InAuNiSn in P3m1, neutral Sn interstitial, simulation box of 36 atoms | DFT-HSE06 | density of states within about 0.4 eV of the Fermi energy: 0.347 states/eV per atom
IrCu7 in P4/mmm, neutral vacancy on the Ir sublattice, 32-site supercell, μ_Cu at the Cu-rich limit | DFT-PBEsol | ΔEf: 1.29 eV
Mg2RuIn(0001) surface in P63/mmc, 16.7 Å thick layer | DFT-HSE06 | WF: 3.27 eV
HfCu2Si2(100) surface in I4/mmm, 7.4 Å thick layer | DFT-HSE06 | calculated band-gap energy: 0.00 eV
IrRh4Al5 in P4/mmm | SevenNet-l3i5 (machine-learned potential) | incompressibility: 204 GPa
MgCd4S2Te3(11-20) surface in R3m, 6.6 Å thick layer | DFT-HSE06 | calculated band-gap energy: 2.47 eV
bcc Au, Fe at a substitutional site, 1/32 substitution | r2SCAN+rVV10 (remark: doubtful: the run may have ended in a false, metastable or unconverged electronic or spin state) | energy of substitution: 0.51 eV
MnRh2S4 in I41/amd, Al-for-Rh substitution, 1/8 substitution | DFT-HSE06 | energy of substitution: -1.48 eV
Cs2TeCl4Br2(101) surface in I4/mmm, 12.2 Å thick layer | DFT-HSE06 | calculated band-gap energy: 3.23 eV
Zr2Ti3Ni2(010) surface in C2/m, 9.7 Å thick layer | r2SCAN+rVV10 | WF: 3.88 eV
NbW4CN4 in P3m1, P-for-N substitution (site 3 of 4), with 8.33% phosphorus | HISS | density of states within about 0.4 eV of the Fermi energy: 0.298 states/eV per atom
Cd6ZnSTe6 in P1, Ga substituting for Cd (site 3 of 6), 1 in 12 | PET-OMat-S (machine-learned potential) | energy of substitution: 0.58 eV
V4CrCo in P4/mmm, neutral Co on the Cr site, supercell size: 24 atoms, reference: pure elements | DFT-r2SCAN | ΔEf: -0.17 eV
Ti5Ga11 in P4mm | DFT-PBEsol | incompressibility: 115 GPa
Rb2AgNbS4(010) surface in Fddd, 10.1 Å thick layer | rev-vdW-DF2 | calculated direct band gap: 1.484 eV
Ga2AlB2P5 in Cm, (010) surface, 3.5 Å film | DFT-HSE06 | mean distance to the closest neighbouring atom: 2.008 Å | film thickness t from the outermost nuclear positions: 2.505 Å | minimum nearest-neighbour distance: 1.864 Å
Ag4InBi in F-43m, Mg-for-In substitution, 1/4 substitution | DFT-r2SCAN (remark: doubtful) | energy of substitution: -0.29 eV
LaZnAl in C2/m, (100) surface, 7.6 Å film | DFT (LDA) | WF: 4.20 eV
RuNbO4 in I41md | SevenNet-l3i5 (machine-learned potential) | elastic modulus C44: 70.80 GPa | isotropic Poisson ratio (VRH): 0.351 | polycrystalline longitudinal sound velocity: 7.276 km/s | polycrystalline shear wave velocity: 3.482 km/s | Debye temperature from elastic constants: 514.4 K
LaNi2Zn5, (010) slab, approximately 7 Å thick, indexed in the ordered unit cell, with Cd on the outermost Zn sites | DFT-PBEsol | WF: 3.77 eV
InSbTe2S in Cm | HSE06+D3(BJ) (remark: doubtful: the gap is so narrow that the bands may be inverted) | hole effective mass (harmonic mean over directions): 0.472 m_0
CsCl-type PdAl, Fe-for-Pd substitution, 1/16 substitution | MS-PBEl | density of states within about 0.4 eV of the Fermi energy: 0.348 states/eV per atom | spin polarization near the Fermi level: -3.33 % | cell spin magnetic moment: 1.93 Bohr magnetons | maximum spin magnetic moment on a single atom: 1.751 Bohr magnetons
La2PtCu3 in Fmmm, Au-for-Pt substitution, 1/6 substitution | SG4 (remark: doubtful: it includes the strain energy of another functional's geometry) | energy of substitution: 0.48 eV
CdHg4Te5 in I-4m2, (100) surface, 4.6 Å film | DFT-PBEsol | calculated band-gap energy: 1.33 eV; vs experiment: bulk Hg0.8Cd0.2Te (alloy, F-43m): band gap = 0.16 eV (298 K, optical absorption)
Zn4InGaMg2 in P-1 | HISS | calculated band-gap energy: 0.00 eV
Ge5Si in P2/m | DFT-HSE06 | calculated max. energy gap near EF: 0.824 eV | calculated HOMO-LUMO gap: 0.824 eV
Ti4CSb2, (001) slab, approximately 14 Å thick, indexed in the ordered unit cell, with V on the outermost Ti sites | DFT-PBEsol | mean distance to the closest neighbouring atom: 2.257 Å | out-of-plane distance between the outermost atoms: 11.35 Å | separation between a replacement atom and the closest atom in the rest of the thin film: 1.948 Å
SrCu2SnSb2 in P-3m1, Te-for-Sb substitution, 1/8 substitution | AM05 (remark: doubtful: it includes the strain energy of another functional's geometry) | energy of substitution: -0.20 eV
BaV2O6(010) surface in C2/m, 3.7 Å thick layer | HISS | electron affinity χ: 3.67 eV
CuAg2TaSSe3 in Cm | PET-OMat-S+D3(BJ) (machine-learned potential) | incompressibility: 31 GPa
TaNbN2 in P3m1, Ti-for-Nb substitution (site 4 of 4), with 8.33% titanium | DFT-HSE06 | density of states within about 0.4 eV of the Fermi energy: 0.166 states/eV per atom
ZrTeSe4 in P2/m, Hf-for-Zr substitution, 1/4 substitution | r2SCAN+rVV10 | calculated max. energy gap near EF: 0.933 eV | calculated HOMO-LUMO gap: 0.933 eV